## Janus SnSSe in P3m1, sheet, 2 layers
rev-vdW-DF2 results
remark: doubtful
ionization potential: 6.54 eV